Compound, Case, Method, Remark, IR intensity per cell with the field normal to the surface [km/mol]
Q³ α-cristobalite SiO2(101) surface (4.9 SiOH nm⁻²), "band of the skeletal bend at C bonded to O and Ru (mixed with the symmetric Ru-C stretch of C bonded to O and Ru; skeletal bend at Ru bonded to six C and O; the 2nd highest in wavenumber of 3 such; one mode per cell) at the reacting site after the step Ru(chd)(CO)3 → Ru(chd)(CO)2* + CO (chd = 1,3-cyclohexadiene), simulation cell of 1.6 nm²", rev-vdW-DF2, not checked against measurements; the product may have lower forms, 0.1